Relaxed structures from a DFT study of these cases:
- an O dangling bond (backed by three Hf) with Cl in place of the O near the interface of amorphous HfO2 on monolayer WS2
- an O dangling bond (backed by three Hf) near the interface of amorphous HfO2 on monolayer WS2

They can include metastable forms and reference structures, such as a clean host or a free molecule. Learned potentials proposed many of the starting structures, and made any amorphous part.

A periodic cell (ClH7Hf46O95S32W16, charge +1, net moment 1 μB), relaxed in r2SCAN+rVV10:
197
Lattice="12.6808 0 0 0 10.9819 0 0 0 19.6542" pbc="T T T"
S 10.838 6.911 1.544
S 12.438 9.674 1.536
S 1.331 1.433 1.573
S 4.492 1.435 1.583
S 7.661 1.434 1.577
S 10.836 1.438 1.594
S 2.912 4.171 1.6
S 6.074 4.176 1.579
S 9.255 4.163 1.573
S 12.432 4.165 1.571
S 1.339 6.912 1.562
S 4.489 6.928 1.596
S 7.642 6.91 1.58
S 2.928 9.678 1.567
S 6.083 9.676 1.586
S 9.26 9.719 1.617
W 2.907 0.519 3.144
W 6.076 0.519 3.146
W 12.43 0.505 3.129
W 7.661 3.265 3.133
W 10.844 3.272 3.146
W 2.913 6.006 3.149
W 6.078 6.006 3.148
W 9.244 6.008 3.112
W 12.426 6.005 3.119
W 1.336 8.748 3.11
W 7.665 8.748 3.127
W 10.858 8.748 3.098
W 4.5 8.758 3.145
W 9.243 0.536 3.156
W 1.326 3.254 3.154
W 4.499 3.259 3.152
S 1.311 1.415 4.695
S 4.491 1.427 4.711
S 7.651 1.445 4.712
S 10.835 1.43 4.698
S 2.919 4.175 4.716
S 6.089 4.18 4.703
S 9.249 4.192 4.693
S 12.425 4.194 4.7
S 1.325 6.925 4.688
S 4.502 6.928 4.706
S 7.675 6.925 4.692
S 10.828 6.919 4.654
S 9.27 9.639 4.654
S 12.438 9.643 4.655
S 2.905 9.661 4.692
S 6.092 9.666 4.707
H 9.026 10.107 6.731
H 11.158 7.424 7.11
O 2.482 2.029 7.216
H 9.027 3.399 7.178
O 12.052 2.572 7.329
O 11.864 10.649 7.269
H 6.277 5.404 7.447
O 12.08 7.505 7.386
O 9.123 10.807 7.386
O 6.69 6.281 7.546
Hf 10.711 1.199 7.597
O 1.578 4.755 7.604
O 3.624 6.609 7.619
O 5.312 3.861 7.782
O 4.293 9.779 7.813
O 8.947 2.795 7.937
O 1.887 9.766 7.954
Hf 3.085 0.508 8.32
O 5.156 1.078 8.257
Hf 1.032 2.846 8.345
Hf 3.582 4.716 8.271
O 10.99 4.977 8.338
Hf 12.632 9.279 8.414
O 7.553 8.959 8.479
Hf 0.086 5.808 8.569
Hf 3.237 8.207 8.633
Hf 6.573 2.576 8.668
Hf 5.963 10.189 8.85
O 1.28 7.501 9.051
O 7.481 0.666 9.267
O 1.019 1.096 9.289
Hf 7.186 7.024 9.261
O 9.098 6.421 9.424
O 10.682 8.829 9.416
Hf 9.08 10.044 9.43
O 10.47 0.692 9.482
O 2.961 3.178 9.573
O 7.458 4.391 9.559
Hf 9.59 4.39 9.616
O 5.28 8.068 9.571
O 0.57 4.246 9.895
O 3.694 5.533 10.152
O 3.147 0.164 10.32
O 0.424 9.687 10.362
O 5.926 2.53 10.528
O 12.175 6.532 10.45
O 11.104 3.177 10.581
O 3.041 8.271 10.763
O 5.768 10.551 10.783
Hf 10.193 7.336 10.947
O 8.421 8.522 10.861
O 8.536 2.643 11.028
O 6.489 6.212 11.097
Hf 1.149 0.511 11.188
Hf 0.87 7.921 11.177
Hf 10.289 1.564 11.345
Hf 4.606 6.952 11.299
O 8.859 10.914 11.337
Hf 7.078 1.051 11.437
Hf 2.939 3.974 11.443
O 10.239 5.324 11.386
Hf 6.836 4.152 11.562
Hf 12.185 4.66 11.638
Hf 4.019 10.17 11.862
O 1.51 5.406 11.962
O 1.779 2.289 12.087
O 11.621 8.252 12.137
O 12.031 0.746 12.216
O 4.876 4.248 12.282
O 5.219 8.582 12.492
O 2.052 10.223 12.489
Hf 8.249 9.282 12.775
O 4.521 0.626 13.046
O 8.188 4.666 13.045
O 9.266 7.378 13.001
O 1.496 7.865 13.037
O 6.841 2.424 13.053
O 3.745 6.535 13.141
O 7.114 10.857 13.189
O 9.798 1.678 13.325
O 12.292 3.555 13.368
O 12.186 6.125 13.632
O 9.942 9.81 13.556
O 2.788 4.003 13.681
Hf 1.792 6.052 13.987
Hf 11.183 0.341 14.143
Hf 1.331 2.579 14.14
Hf 11.056 7.915 14.059
O 6.017 5.941 14.201
Hf 8.526 3.006 14.294
Hf 5.006 7.729 14.335
Hf 5.883 0.884 14.448
Hf 4.644 4.449 14.45
Hf 8.048 6.274 14.407
O 7.171 8.303 14.402
Hf 1.601 9.436 14.382
O 12.242 9.559 14.582
O 1.709 0.532 14.669
O 3.554 9.094 14.834
Hf 11.569 4.747 15.15
O 10.002 6.147 15.127
O 4.79 2.495 15.151
O 0.944 4.544 15.316
O 12.444 1.757 15.362
O 1.395 7.515 15.381
O 7.521 1.768 15.546
O 10.178 3.256 15.479
O 7.802 4.513 15.524
O 3.442 5.805 15.481
O 5.693 10.286 15.662
O 10.194 0.53 15.825
O 9.896 8.687 15.93
O 2.279 2.588 16.115
O 12.004 6.544 16.367
O 5.223 7.776 16.375
O 7.855 6.923 16.489
O 5.293 4.492 16.622
Hf 7.04 8.889 16.559
O 1.642 9.665 16.648
Hf 1.292 0.72 16.721
Hf 3.879 9.504 16.852
Hf 11.227 2.093 17.046
Hf 4.243 2.453 17.116
Hf 10.212 7.057 17.088
O 11.833 4.091 17.159
Hf 0.846 7.721 17.241
O 8.096 10.48 17.16
O 3.338 0.526 17.313
Hf 1.238 3.98 17.291
Hf 7.208 5.05 17.346
Hf 10.293 10.184 17.347
O 12.085 0.121 17.427
Hf 7.747 1.524 17.507
Hf 3.818 5.983 17.453
O 3.058 7.907 17.821
O 5.801 1.524 17.931
O 1.63 5.916 17.855
O 11.602 8.436 17.929
O 0.552 2.216 18.023
O 3.256 3.992 18.073
O 9.243 5.534 18.136
O 5.613 9.468 18.139
O 9.749 1.265 18.207
O 7.791 3.4 18.17
H 9.638 4.72 18.465
O 5.682 6.097 18.544
H 5.796 10.363 18.471
Cl 8.757 8.392 18.772
H 5.861 6.938 18.983

A periodic cell (ClH7Hf46O95S32W16, charge +2), relaxed in r2SCAN+rVV10:
197
Lattice="12.6808 0 0 0 10.9819 0 0 0 19.6542" pbc="T T T"
S 1.365 1.39 1.585
S 4.52 1.393 1.6
S 7.688 1.391 1.587
S 10.87 1.392 1.6
S 2.945 4.13 1.616
S 6.101 4.137 1.591
S 9.283 4.123 1.578
S 12.468 4.124 1.581
S 1.373 6.871 1.583
S 4.519 6.886 1.617
S 7.673 6.871 1.593
S 10.869 6.872 1.557
S 2.959 9.634 1.59
S 6.112 9.63 1.604
S 12.473 9.629 1.554
S 9.291 9.665 1.634
W 12.461 0.464 3.139
W 7.691 3.224 3.137
W 10.873 3.23 3.145
W 9.273 5.967 3.118
W 12.454 5.962 3.13
W 1.365 8.705 3.131
W 7.697 8.705 3.141
W 10.889 8.705 3.112
W 2.936 0.477 3.162
W 6.105 0.476 3.157
W 9.274 0.492 3.159
W 1.357 3.211 3.167
W 4.529 3.217 3.167
W 2.945 5.964 3.169
W 6.11 5.965 3.161
W 4.53 8.714 3.165
S 1.342 1.376 4.705
S 4.524 1.386 4.722
S 7.687 1.403 4.713
S 10.864 1.392 4.695
S 2.949 4.13 4.728
S 6.123 4.136 4.711
S 9.281 4.149 4.692
S 12.45 4.148 4.702
S 1.352 6.879 4.702
S 4.536 6.882 4.721
S 7.708 6.881 4.703
S 10.857 6.874 4.662
S 2.937 9.618 4.707
S 6.125 9.625 4.72
S 9.303 9.602 4.667
S 12.464 9.606 4.668
H 9.058 10.104 6.747
O 2.465 2.032 7.189
H 9.045 3.411 7.186
H 11.104 7.43 7.184
O 11.845 10.649 7.246
O 12.049 2.575 7.3
H 6.275 5.417 7.448
O 12.047 7.513 7.377
O 9.112 10.829 7.379
O 6.689 6.296 7.53
Hf 10.706 1.206 7.615
O 1.568 4.767 7.586
O 3.611 6.627 7.595
O 5.303 3.876 7.766
O 4.282 9.793 7.804
O 8.953 2.795 7.933
O 1.875 9.78 7.938
O 5.144 1.091 8.247
Hf 3.075 0.518 8.315
Hf 1.02 2.859 8.337
Hf 3.574 4.734 8.262
O 10.979 4.985 8.327
Hf 12.62 9.287 8.409
O 7.545 8.974 8.473
Hf 0.075 5.819 8.564
Hf 3.226 8.22 8.625
Hf 6.562 2.588 8.668
Hf 5.953 10.202 8.847
O 1.265 7.518 9.033
O 7.472 0.681 9.262
O 1.004 1.109 9.276
Hf 7.178 7.039 9.255
O 9.088 6.432 9.419
O 10.669 8.837 9.406
Hf 9.069 10.055 9.435
O 10.477 0.69 9.492
O 2.948 3.186 9.549
O 7.45 4.399 9.548
Hf 9.581 4.401 9.615
O 5.269 8.081 9.56
O 0.559 4.256 9.881
O 3.683 5.543 10.139
O 3.133 0.173 10.311
O 12.166 6.543 10.444
O 0.411 9.7 10.353
O 5.913 2.543 10.524
O 11.096 3.185 10.573
O 3.027 8.278 10.753
O 5.757 10.565 10.777
Hf 10.183 7.346 10.946
O 8.412 8.535 10.857
O 8.527 2.657 11.026
O 6.478 6.224 11.085
Hf 1.134 0.522 11.182
Hf 0.859 7.934 11.171
Hf 4.594 6.964 11.294
O 8.848 10.929 11.336
Hf 7.067 1.064 11.436
Hf 10.279 1.578 11.351
Hf 2.929 3.98 11.435
O 10.23 5.334 11.381
Hf 6.826 4.167 11.558
Hf 12.178 4.669 11.634
Hf 4.008 10.185 11.859
O 1.504 5.413 11.951
O 1.767 2.302 12.075
O 11.611 8.265 12.133
O 12.022 0.757 12.22
O 4.864 4.266 12.274
O 5.206 8.594 12.484
O 2.039 10.236 12.481
Hf 8.241 9.295 12.775
O 4.511 0.643 13.039
O 8.175 4.681 13.044
O 9.256 7.391 12.998
O 1.483 7.877 13.031
O 6.829 2.439 13.05
O 3.735 6.549 13.138
O 7.102 10.87 13.186
O 9.788 1.691 13.328
O 12.281 3.564 13.363
O 12.175 6.134 13.619
O 9.932 9.822 13.561
O 2.779 4.013 13.671
Hf 1.784 6.063 13.979
Hf 11.174 0.352 14.147
Hf 1.321 2.591 14.134
Hf 11.05 7.926 14.055
O 6.006 5.955 14.201
Hf 8.515 3.021 14.293
Hf 4.996 7.743 14.33
Hf 5.872 0.901 14.443
Hf 4.634 4.461 14.444
Hf 8.037 6.287 14.406
O 7.161 8.319 14.401
Hf 1.593 9.449 14.376
O 12.232 9.569 14.586
O 1.697 0.546 14.666
O 3.547 9.114 14.828
Hf 11.559 4.762 15.142
O 9.99 6.162 15.126
O 4.782 2.511 15.152
O 0.933 4.558 15.309
O 12.435 1.772 15.364
O 1.397 7.528 15.375
O 7.509 1.782 15.544
O 10.168 3.271 15.48
O 7.794 4.529 15.528
O 3.431 5.811 15.478
O 5.688 10.306 15.665
O 10.182 0.547 15.832
O 9.873 8.706 15.944
O 2.271 2.603 16.113
O 11.992 6.574 16.345
O 5.214 7.793 16.374
O 7.844 6.941 16.495
O 5.284 4.507 16.629
Hf 7.032 8.91 16.552
O 1.634 9.679 16.644
Hf 1.283 0.736 16.718
Hf 3.87 9.519 16.849
Hf 11.22 2.113 17.046
Hf 4.233 2.469 17.115
Hf 10.201 7.07 17.085
O 11.823 4.114 17.156
Hf 0.837 7.738 17.23
O 8.086 10.496 17.182
O 3.329 0.542 17.316
Hf 1.228 3.997 17.284
Hf 7.195 5.067 17.346
O 12.076 0.137 17.433
Hf 3.808 5.997 17.447
Hf 10.284 10.201 17.351
Hf 7.738 1.543 17.504
O 3.051 7.923 17.824
O 5.793 1.541 17.94
O 1.616 5.934 17.853
O 11.591 8.445 17.937
O 0.543 2.236 18.025
O 3.245 4.008 18.079
O 9.237 5.551 18.146
O 5.604 9.487 18.144
O 9.741 1.288 18.217
O 7.776 3.418 18.182
H 9.637 4.721 18.429
H 5.788 10.391 18.451
O 5.671 6.126 18.553
Cl 8.74 8.398 18.792
H 5.85 7.004 18.917

A periodic cell (ClH7Hf46O95S32W16), relaxed in HSE06+D3(BJ):
197
Lattice="12.6808 0 0 0 10.9819 0 0 0 19.6542" pbc="T T T"
S 1.251 6.962 1.544
S 10.758 6.959 1.549
S 2.845 9.731 1.545
S 12.349 9.731 1.53
S 1.244 1.483 1.565
S 4.415 1.486 1.568
S 7.589 1.485 1.581
S 10.752 1.492 1.603
S 2.829 4.217 1.58
S 6.002 4.221 1.575
S 9.178 4.214 1.584
S 12.343 4.215 1.571
S 4.413 6.979 1.574
S 7.567 6.961 1.574
S 6.004 9.732 1.573
S 9.173 9.779 1.611
W 2.828 0.57 3.115
W 5.997 0.571 3.127
W 12.351 0.556 3.117
W 1.246 3.307 3.131
W 4.418 3.31 3.125
W 7.583 3.315 3.129
W 10.765 3.324 3.146
W 2.833 6.057 3.113
W 5.997 6.056 3.126
W 9.165 6.059 3.108
W 12.35 6.056 3.105
W 1.255 8.8 3.08
W 4.418 8.81 3.112
W 7.58 8.8 3.109
W 10.774 8.8 3.084
W 9.162 0.586 3.155
S 1.255 6.981 4.65
S 10.752 6.975 4.635
S 9.181 9.683 4.631
S 12.363 9.689 4.626
S 1.239 1.466 4.665
S 4.407 1.479 4.674
S 7.562 1.493 4.695
S 10.762 1.477 4.686
S 2.84 4.232 4.674
S 5.997 4.233 4.674
S 9.166 4.244 4.681
S 12.355 4.249 4.679
S 4.413 6.982 4.664
S 7.585 6.978 4.665
S 2.824 9.713 4.652
S 6.002 9.715 4.673
H 9.024 10.118 6.702
H 11.285 7.418 6.942
O 2.497 2.02 7.24
H 9.018 3.385 7.155
O 11.886 10.653 7.288
O 12.058 2.567 7.362
O 12.142 7.501 7.368
O 9.147 10.778 7.389
H 6.298 5.397 7.462
Hf 10.721 1.193 7.571
O 1.599 4.747 7.632
O 6.724 6.26 7.573
O 3.638 6.593 7.664
O 5.33 3.858 7.818
O 4.304 9.774 7.833
O 8.957 2.798 7.922
O 1.902 9.757 7.965
Hf 3.093 0.499 8.325
O 5.171 1.068 8.269
Hf 3.598 4.705 8.3
O 11.002 4.995 8.343
Hf 1.049 2.84 8.351
Hf 12.647 9.272 8.409
O 7.563 8.959 8.497
Hf 0.102 5.805 8.572
Hf 3.246 8.205 8.637
Hf 6.588 2.568 8.675
Hf 5.975 10.191 8.854
O 1.289 7.5 9.069
O 7.494 0.652 9.273
O 1.058 1.095 9.306
Hf 7.204 7.03 9.268
O 9.102 6.405 9.444
O 10.704 8.815 9.42
Hf 9.104 10.034 9.422
O 10.462 0.696 9.466
O 2.963 3.183 9.602
O 7.495 4.346 9.58
Hf 9.618 4.384 9.61
O 5.298 8.059 9.578
O 0.552 4.236 9.888
O 3.726 5.502 10.191
O 3.17 0.148 10.33
O 0.44 9.687 10.362
O 5.955 2.51 10.541
O 12.208 6.523 10.462
O 11.104 3.169 10.598
O 3.062 8.258 10.757
O 5.788 10.532 10.787
Hf 10.221 7.323 10.942
O 8.454 8.509 10.868
O 8.552 2.609 11.056
O 6.498 6.186 11.087
Hf 1.181 0.499 11.194
Hf 0.887 7.929 11.18
Hf 10.306 1.545 11.34
Hf 4.627 6.95 11.294
O 8.88 10.894 11.335
Hf 7.103 1.031 11.442
O 10.269 5.319 11.381
Hf 2.987 3.95 11.477
Hf 6.866 4.125 11.573
Hf 12.21 4.647 11.638
Hf 4.045 10.162 11.87
O 1.535 5.353 11.979
O 1.818 2.264 12.109
O 11.646 8.234 12.136
O 12.055 0.738 12.206
O 4.918 4.198 12.315
O 5.221 8.564 12.502
O 2.076 10.196 12.488
Hf 8.283 9.265 12.779
O 9.293 7.366 13.006
O 1.534 7.837 13.033
O 4.559 0.608 13.052
O 6.876 2.394 13.066
O 8.214 4.645 13.055
O 3.78 6.498 13.135
O 7.14 10.831 13.187
O 9.83 1.658 13.323
O 12.327 3.547 13.372
O 12.217 6.115 13.649
O 9.973 9.793 13.552
O 2.822 3.982 13.7
Hf 1.819 6.03 13.987
Hf 11.216 0.326 14.134
Hf 1.356 2.563 14.146
Hf 11.079 7.906 14.055
O 6.05 5.923 14.204
Hf 8.56 2.985 14.297
Hf 5.028 7.698 14.336
Hf 8.08 6.256 14.416
O 7.196 8.279 14.4
Hf 1.629 9.409 14.383
Hf 5.921 0.868 14.451
Hf 4.676 4.433 14.461
O 12.274 9.546 14.553
O 1.728 0.503 14.67
O 3.579 9.065 14.838
O 10.041 6.141 15.132
O 4.823 2.471 15.16
Hf 11.604 4.733 15.158
O 0.977 4.519 15.32
O 12.473 1.734 15.352
O 1.393 7.496 15.377
O 10.215 3.241 15.466
O 7.838 4.5 15.524
O 3.477 5.805 15.476
O 7.557 1.747 15.55
O 5.721 10.267 15.662
O 10.235 0.503 15.816
O 9.968 8.659 15.922
O 2.301 2.556 16.113
O 12.039 6.482 16.419
O 5.246 7.764 16.372
O 7.882 6.91 16.49
O 5.32 4.481 16.61
Hf 7.053 8.869 16.567
O 1.673 9.638 16.643
Hf 1.322 0.693 16.716
Hf 3.904 9.474 16.852
Hf 11.261 2.06 17.038
Hf 4.269 2.418 17.117
Hf 10.253 7.041 17.097
O 8.13 10.449 17.145
O 11.868 4.044 17.152
Hf 0.879 7.687 17.247
O 3.363 0.5 17.308
Hf 1.265 3.948 17.293
Hf 7.242 5.027 17.348
Hf 10.328 10.161 17.342
O 12.115 0.099 17.418
Hf 7.776 1.494 17.513
Hf 3.843 5.953 17.456
O 3.078 7.878 17.808
O 5.83 1.503 17.923
O 1.674 5.882 17.851
O 11.648 8.415 17.919
O 0.585 2.182 18.01
O 7.823 3.372 18.146
O 3.285 3.961 18.053
O 9.262 5.52 18.13
O 5.638 9.447 18.133
O 9.778 1.233 18.185
H 9.644 4.732 18.519
O 5.702 6.04 18.538
H 5.811 10.329 18.486
Cl 8.828 8.387 18.77
H 5.875 6.779 19.126

A periodic cell (ClH7Hf46O95S32W16), relaxed in r2SCAN+rVV10:
197
Lattice="12.6808 0 0 0 10.9819 0 0 0 19.6542" pbc="T T T"
S 1.342 6.908 1.549
S 10.844 6.905 1.536
S 12.442 9.67 1.531
S 1.333 1.426 1.569
S 4.496 1.43 1.575
S 7.667 1.426 1.57
S 10.841 1.432 1.591
S 2.916 4.164 1.591
S 6.079 4.168 1.572
S 9.262 4.156 1.568
S 12.436 4.159 1.564
S 4.492 6.925 1.587
S 7.646 6.902 1.571
S 2.933 9.674 1.555
S 6.089 9.672 1.578
S 9.267 9.717 1.611
W 2.912 0.512 3.137
W 6.082 0.514 3.142
W 12.434 0.498 3.128
W 1.331 3.25 3.149
W 4.503 3.254 3.147
W 7.667 3.258 3.13
W 10.85 3.267 3.145
W 2.917 6.001 3.14
W 6.082 5.999 3.142
W 9.249 6 3.109
W 12.435 6 3.113
W 1.342 8.743 3.102
W 7.669 8.742 3.122
W 10.864 8.741 3.096
W 4.505 8.754 3.138
W 9.247 0.53 3.157
S 1.315 1.408 4.694
S 4.494 1.421 4.71
S 7.652 1.44 4.714
S 10.839 1.424 4.702
S 2.925 4.174 4.715
S 6.092 4.175 4.701
S 9.253 4.185 4.693
S 12.432 4.192 4.7
S 1.332 6.922 4.686
S 4.504 6.923 4.701
S 7.678 6.918 4.688
S 10.833 6.912 4.652
S 9.273 9.629 4.654
S 12.446 9.634 4.657
S 2.91 9.655 4.691
S 6.095 9.659 4.706
H 8.996 10.121 6.711
H 11.218 7.439 7.002
O 2.481 2.054 7.244
H 8.992 3.404 7.167
O 11.862 10.669 7.288
O 12.033 2.588 7.361
H 6.259 5.414 7.438
O 12.1 7.517 7.389
O 9.114 10.8 7.387
Hf 10.693 1.209 7.572
O 1.566 4.764 7.62
O 6.668 6.289 7.561
O 3.615 6.614 7.64
O 5.301 3.868 7.796
O 4.283 9.787 7.824
O 8.921 2.813 7.938
O 1.879 9.776 7.971
Hf 3.077 0.52 8.325
O 5.147 1.087 8.268
Hf 3.568 4.72 8.274
O 10.982 4.99 8.349
Hf 1.02 2.856 8.357
Hf 12.625 9.291 8.416
O 7.541 8.964 8.486
Hf 0.077 5.82 8.572
Hf 3.228 8.216 8.64
Hf 6.566 2.586 8.665
Hf 5.954 10.198 8.851
O 1.274 7.507 9.069
O 7.471 0.672 9.268
O 1.014 1.105 9.299
Hf 7.174 7.03 9.266
O 9.087 6.429 9.428
O 10.675 8.84 9.425
Hf 9.072 10.053 9.423
O 10.442 0.713 9.468
O 2.954 3.191 9.593
O 7.447 4.404 9.567
Hf 9.579 4.398 9.615
O 5.27 8.077 9.581
O 0.562 4.258 9.909
O 3.683 5.544 10.161
O 3.142 0.177 10.328
O 0.415 9.698 10.37
O 5.92 2.537 10.53
O 12.163 6.542 10.456
O 11.093 3.189 10.587
O 3.033 8.285 10.772
O 5.76 10.557 10.786
Hf 10.183 7.346 10.947
O 8.411 8.53 10.864
O 8.527 2.65 11.026
O 6.479 6.221 11.106
Hf 1.144 0.521 11.193
Hf 0.859 7.931 11.182
Hf 10.279 1.571 11.335
Hf 4.596 6.962 11.302
O 8.849 10.921 11.335
Hf 7.071 1.058 11.435
O 10.227 5.335 11.389
Hf 2.927 3.99 11.45
Hf 6.825 4.159 11.564
Hf 12.173 4.672 11.641
Hf 4.01 10.177 11.865
O 1.496 5.421 11.972
O 1.77 2.298 12.097
O 11.611 8.261 12.141
O 12.021 0.757 12.211
O 4.866 4.251 12.289
O 5.21 8.592 12.498
O 2.044 10.231 12.495
Hf 8.237 9.29 12.775
O 8.18 4.673 13.044
O 9.256 7.387 13.003
O 1.487 7.875 13.043
O 4.511 0.631 13.052
O 6.833 2.43 13.053
O 3.734 6.543 13.142
O 7.105 10.866 13.19
O 9.788 1.688 13.318
O 12.283 3.568 13.373
O 12.176 6.139 13.643
O 9.931 9.821 13.55
O 2.776 4.016 13.689
Hf 1.78 6.064 13.994
Hf 11.171 0.353 14.139
Hf 1.319 2.591 14.144
Hf 11.042 7.927 14.062
O 6.007 5.949 14.197
Hf 8.515 3.012 14.293
Hf 4.995 7.735 14.339
Hf 8.038 6.281 14.406
O 7.16 8.309 14.403
Hf 1.589 9.445 14.387
Hf 5.875 0.889 14.452
Hf 4.633 4.459 14.455
O 12.23 9.572 14.576
O 1.698 0.54 14.671
O 3.538 9.095 14.839
O 4.777 2.5 15.148
O 9.993 6.154 15.129
Hf 11.558 4.756 15.158
O 0.934 4.555 15.323
O 12.432 1.766 15.358
O 1.369 7.526 15.387
O 7.511 1.776 15.546
O 10.167 3.263 15.477
O 7.79 4.519 15.518
O 3.434 5.824 15.481
O 5.678 10.287 15.657
O 10.184 0.537 15.818
O 9.897 8.689 15.918
O 2.265 2.595 16.115
O 11.992 6.539 16.389
O 5.21 7.781 16.377
O 7.845 6.925 16.482
O 5.282 4.5 16.61
Hf 7.026 8.889 16.568
Hf 1.279 0.728 16.722
O 1.628 9.673 16.65
Hf 3.868 9.512 16.856
Hf 11.214 2.097 17.046
Hf 4.231 2.461 17.113
Hf 10.199 7.066 17.092
O 8.084 10.487 17.133
O 11.822 4.091 17.16
O 3.327 0.534 17.308
Hf 1.226 3.986 17.297
Hf 7.201 5.053 17.345
Hf 0.832 7.728 17.251
Hf 10.28 10.19 17.345
O 12.072 0.127 17.418
Hf 7.735 1.525 17.51
Hf 3.808 5.993 17.457
O 3.043 7.915 17.815
O 5.788 1.533 17.92
O 1.622 5.923 17.852
O 11.586 8.45 17.923
O 0.54 2.219 18.019
O 3.246 4.001 18.063
O 9.226 5.542 18.129
O 5.599 9.474 18.134
O 9.737 1.261 18.197
O 7.79 3.402 18.154
H 9.613 4.751 18.519
O 5.674 6.079 18.532
H 5.78 10.357 18.497
Cl 8.732 8.408 18.748
H 5.85 6.85 19.086
